Simulation summary

crystal  space group  theory  result
BaPdAlSi2  I-4m2  DFT-r2SCAN  imaginary part of the interband dielectric function at 0.5 eV 7.7; imaginary part of the interband dielectric function at 0.75 eV 19; imaginary part of the interband dielectric function at 1 eV 23; imaginary part of the interband dielectric function at 1.25 eV 14; imaginary part of the interband dielectric function at 1.5 eV 19; imaginary part of the interband dielectric function at 2 eV 17
Sc4ZnSnO  Cmcm  DFT-r2SCAN  imaginary part of the interband dielectric function at 0.5 eV 21; imaginary part of the interband dielectric function at 0.75 eV 40; imaginary part of the interband dielectric function at 1 eV 40; imaginary part of the interband dielectric function at 1.25 eV 31; imaginary part of the interband dielectric function at 1.5 eV 20; imaginary part of the interband dielectric function at 2 eV 15
La2Ni4Ga3  Cmce  DFT-r2SCAN  imaginary part of the interband dielectric function at 0.5 eV 79; imaginary part of the interband dielectric function at 0.75 eV 56; imaginary part of the interband dielectric function at 1 eV 39; imaginary part of the interband dielectric function at 1.25 eV 26; imaginary part of the interband dielectric function at 1.5 eV 25; imaginary part of the interband dielectric function at 2 eV 22
Mg3Pd2Ga9  Immm  DFT-r2SCAN  imaginary part of the interband dielectric function at 0.5 eV 52; imaginary part of the interband dielectric function at 0.75 eV 49; imaginary part of the interband dielectric function at 1 eV 39; imaginary part of the interband dielectric function at 1.25 eV 41; imaginary part of the interband dielectric function at 1.5 eV 51; imaginary part of the interband dielectric function at 2 eV 34
Ca5PtAg4  P4/mmm  DFT-r2SCAN  imaginary part of the interband dielectric function at 0.5 eV 13; imaginary part of the interband dielectric function at 0.75 eV 5.5; imaginary part of the interband dielectric function at 1 eV 6.2; imaginary part of the interband dielectric function at 1.25 eV 11; imaginary part of the interband dielectric function at 1.5 eV 16; imaginary part of the interband dielectric function at 2 eV 8.3
SrAgGaAl2  Imm2  DFT-r2SCAN  imaginary part of the interband dielectric function at 0.5 eV 29; imaginary part of the interband dielectric function at 0.75 eV 26; imaginary part of the interband dielectric function at 1 eV 17; imaginary part of the interband dielectric function at 1.25 eV 13; imaginary part of the interband dielectric function at 1.5 eV 14; imaginary part of the interband dielectric function at 2 eV 18
Sc2Pd3Zn2  C2/m  DFT-r2SCAN  imaginary part of the interband dielectric function at 0.5 eV 58; imaginary part of the interband dielectric function at 0.75 eV 41; imaginary part of the interband dielectric function at 1 eV 35; imaginary part of the interband dielectric function at 1.25 eV 27; imaginary part of the interband dielectric function at 1.5 eV 20; imaginary part of the interband dielectric function at 2 eV 12
YbRuIrGe2  I-4m2  DFT-r2SCAN  imaginary part of the interband dielectric function at 3 eV 10; imaginary part of the interband dielectric function at 5 eV 9.4
Pd8Bi4Se  Pmm2  DFT-r2SCAN  imaginary part of the interband dielectric function at 3 eV 12; imaginary part of the interband dielectric function at 5 eV 6.9
Sr2InGa4Al3  P-4m2  DFT-r2SCAN  imaginary part of the interband dielectric function at 0.5 eV 29; imaginary part of the interband dielectric function at 0.75 eV 25; imaginary part of the interband dielectric function at 1 eV 14; imaginary part of the interband dielectric function at 1.25 eV 14; imaginary part of the interband dielectric function at 1.5 eV 24; imaginary part of the interband dielectric function at 2 eV 31
ScZrCS  P-6m2  DFT-r2SCAN  imaginary part of the interband dielectric function at 3 eV 10; imaginary part of the interband dielectric function at 5 eV 8.2
YCu2  Imma  DFT-r2SCAN  imaginary part of the interband dielectric function at 0.5 eV 99; imaginary part of the interband dielectric function at 0.75 eV 63; imaginary part of the interband dielectric function at 1 eV 43; imaginary part of the interband dielectric function at 1.25 eV 30; imaginary part of the interband dielectric function at 1.5 eV 23; imaginary part of the interband dielectric function at 2 eV 11
Sr4AlGe3  Pmm2  DFT-r2SCAN  imaginary part of the interband dielectric function at 3 eV 11; imaginary part of the interband dielectric function at 5 eV 5.6
Mg2AgAu4In  R-3m  DFT-r2SCAN  imaginary part of the interband dielectric function at 3 eV 3.8; imaginary part of the interband dielectric function at 5 eV 3.2
ZrCuP  P4/nmm  DFT-r2SCAN  imaginary part of the interband dielectric function at 3 eV 14; imaginary part of the interband dielectric function at 5 eV 9.7
TaMnRuAl  P4mm  DFT-r2SCAN  imaginary part of the interband dielectric function at 0.5 eV 68; imaginary part of the interband dielectric function at 0.75 eV 45; imaginary part of the interband dielectric function at 1 eV 33; imaginary part of the interband dielectric function at 1.25 eV 21; imaginary part of the interband dielectric function at 1.5 eV 23; imaginary part of the interband dielectric function at 2 eV 24
SrLa2Sn2  P4/mbm  DFT-r2SCAN  imaginary part of the interband dielectric function at 0.5 eV 15; imaginary part of the interband dielectric function at 0.75 eV 15; imaginary part of the interband dielectric function at 1 eV 18; imaginary part of the interband dielectric function at 1.25 eV 19; imaginary part of the interband dielectric function at 1.5 eV 19; imaginary part of the interband dielectric function at 2 eV 16
LaIr2GeP  P4/nmm  DFT-r2SCAN  imaginary part of the interband dielectric function at 0.5 eV 35; imaginary part of the interband dielectric function at 0.75 eV 29; imaginary part of the interband dielectric function at 1 eV 26; imaginary part of the interband dielectric function at 1.25 eV 26; imaginary part of the interband dielectric function at 1.5 eV 21; imaginary part of the interband dielectric function at 2 eV 13
Pt8In2Sb  P4/mmm  DFT-r2SCAN  imaginary part of the interband dielectric function at 3 eV 12; imaginary part of the interband dielectric function at 5 eV 6.4
Ge3AsTe4  Imm2  r²SCAN+rVV10  imaginary part of the interband dielectric function at 0.5 eV 57; imaginary part of the interband dielectric function at 0.75 eV 79; imaginary part of the interband dielectric function at 1 eV 123; imaginary part of the interband dielectric function at 1.25 eV 84; imaginary part of the interband dielectric function at 1.5 eV 65; imaginary part of the interband dielectric function at 2 eV 35
Sn3As  Pmm2  r²SCAN+rVV10  imaginary part of the interband dielectric function at 3 eV 12; imaginary part of the interband dielectric function at 5 eV 6.1
Nb2PdS5  C2/m  DFT-r2SCAN  imaginary part of the interband dielectric function at 0.5 eV 14; imaginary part of the interband dielectric function at 0.75 eV 25; imaginary part of the interband dielectric function at 1 eV 13; imaginary part of the interband dielectric function at 1.25 eV 7.7; imaginary part of the interband dielectric function at 1.5 eV 6.2; imaginary part of the interband dielectric function at 2 eV 5.9
NbIr3Al2  P4/mmm  DFT-r2SCAN  imaginary part of the interband dielectric function at 3 eV 15; imaginary part of the interband dielectric function at 5 eV 11
Ca2Fe2C3  C2/m  DFT-r2SCAN  imaginary part of the interband dielectric function at 0.5 eV 16; imaginary part of the interband dielectric function at 0.75 eV 22; imaginary part of the interband dielectric function at 1 eV 16; imaginary part of the interband dielectric function at 1.25 eV 13; imaginary part of the interband dielectric function at 1.5 eV 14; imaginary part of the interband dielectric function at 2 eV 20
Sc4AgGa3  P4/mmm  DFT-r2SCAN  imaginary part of the interband dielectric function at 0.5 eV 30; imaginary part of the interband dielectric function at 0.75 eV 16; imaginary part of the interband dielectric function at 1 eV 23; imaginary part of the interband dielectric function at 1.25 eV 37; imaginary part of the interband dielectric function at 1.5 eV 30; imaginary part of the interband dielectric function at 2 eV 21
InIr4Te8  F-43m  r²SCAN+rVV10  imaginary part of the interband dielectric function at 3 eV 12; imaginary part of the interband dielectric function at 5 eV 10
BaMnGa3  Pm-3m  DFT-r2SCAN  imaginary part of the interband dielectric function at 3 eV 21; imaginary part of the interband dielectric function at 5 eV 6.1
LaPd3Ga2  P6/mmm  DFT-r2SCAN  imaginary part of the interband dielectric function at 3 eV 10; imaginary part of the interband dielectric function at 5 eV 7.0
LaYAl3  Cmcm  DFT-r2SCAN  imaginary part of the interband dielectric function at 0.5 eV 40; imaginary part of the interband dielectric function at 0.75 eV 47; imaginary part of the interband dielectric function at 1 eV 26; imaginary part of the interband dielectric function at 1.25 eV 22; imaginary part of the interband dielectric function at 1.5 eV 22; imaginary part of the interband dielectric function at 2 eV 14
Sr2Ge3Si  Fmmm  DFT-r2SCAN  imaginary part of the interband dielectric function at 3 eV 11; imaginary part of the interband dielectric function at 5 eV 7.4
La2Ru2In  C2/c  DFT-r2SCAN  imaginary part of the interband dielectric function at 0.5 eV 38; imaginary part of the interband dielectric function at 0.75 eV 32; imaginary part of the interband dielectric function at 1 eV 32; imaginary part of the interband dielectric function at 1.25 eV 31; imaginary part of the interband dielectric function at 1.5 eV 29; imaginary part of the interband dielectric function at 2 eV 25
Hf3NbAl2C2  P3m1  DFT-r2SCAN  imaginary part of the interband dielectric function at 3 eV 15; imaginary part of the interband dielectric function at 5 eV 9.5